[B3LYP-D4/C-PCM] the aqueous oxidation of the Ge-H bond of GeH(GeH3)2-H (a cluster model of germanium) by H2O2, 3 further explicit waters, etchant at 1 mol/L, one-step oxidation (remark: this method missed its lab check; B3LYP-D4 and ωB97M-V disagree, so the saddle may be misplaced; ωB97M-V's barriers for Ge and SiGe are far above those from measured etch rates): ΔG at 25 °C from the lower to the upper of the two points defining the ωB97M-V barrier = 115.0 kJ/mol
[DFT-HSE06] diamond cubic Si [Fd-3m, #227], Nb in an interstitial position, charge 0, spin 1/2, about C3v symmetry, nucleus: Si with 4 Si at 2.31 to 2.35 Å, 4.84 Å from the atom with the most spin (remark: sensitive to the k-mesh; the isotropic part lacks core polarization): eigenvalue of A(²⁹Si) closest to zero = -48.3 MHz, ²⁹Si hyperfine parameter A2 (principal values ordered by magnitude) = -48.3 MHz, ²⁹Si A-tensor eigenvalue of greatest magnitude = -62.5 MHz
[r2SCAN+rVV10] (10-10) slab in vacuum with 6 cation layers cleaved from bulk wurtzite ZnO (space group P6_3mc), 5 adsorbed H2O per face in a 2×1 cell (34 Å²) (remark: not checked against measurements): percentage change from bulk in the separation of cation layers 1 and 2 (labelled from the surface inwards, mean of upper and lower faces) = -0.1 %, percentage change from bulk in the separation of cation layers 2 and 3 (labelled from the surface inwards, mean of upper and lower faces) = -0.1 %, percentage change from bulk in the separation of cation layers 3 and 4 (labelled from the surface inwards, mean of upper and lower faces) = -0.1 %
[r2SCAN on HSE06 geometries] alpha-quartz SiO2 [P3221], N on O's site next to interstitial H, charge +1, spin 1/2, about C1 symmetry, nucleus: H with 1 N at 1.03 Å, part of the defect, 1.03 Å from the atom with the most spin: isotropic component of the ¹H hyperfine tensor = -59.1 MHz, electron–nuclear dipolar coupling A_dip of ¹H (A∥ = A_iso + 2A_dip) = 27.3 MHz, integrated spin magnetization in the atom's Voronoi volume = 0.044 electrons
[DFT-PBEsol] polar orthorhombic (Pca21) ZrO2 with Y on 12.5% of the cation sites and Nb on 12.5% of the cation sites, stress-free, one quasi-random Zr24Y4Nb4O64 cell, single domain, axis 1 the long one and 3 along the polarization as counted from fluorite (remark: not checked against measurements): elastic constant C44 = 76 GPa, elastic constant C55 = 74 GPa, elastic constant C66 = 111 GPa
[r2SCAN+rVV10//rev-vdW-DF2] the reaction SiN* → N* + Si* on Ni-terminated δ-Ni2Si(100) (axes b < a < c) (remark: not checked against measurements; the surface itself rearranges): reaction energy relative to isolated adsorbed species, without coadsorbate interactions = 0.45 eV
[DFT-r2SCAN] a-InGaZnO (In:Ga:Zn = 2:1:1), O atom (bonded to 2 In, 1 Ga and 1 Zn; 2.88 Å from the defect) at interstitial H (charge -1; as H on metal; nearest metals In at 1.8 Å, Ga at 2.6 Å, Zn at 2.7 Å, Zn at 2.7 Å and In at 2.7 Å) (remark: such values missed their lab check; a learned potential made the glass; usually not the lowest form at this charge; includes a lasting rearrangement of the glass; the sign means little, as η is near 1): oxygen-17 quadrupolar coupling C_Q = 2.86 MHz, asymmetry parameter of the nuclear quadrupole interaction = 1
[DD-PBE0 on r2SCAN geometries] excess Cu atom in non-crystalline Si3N4, EF halfway between the valence and conduction band edges (remark: not checked against measurements; a learned potential made the glass; the guest binds to a flaw of the glass in some cells): thermodynamically stable charge state = 1 e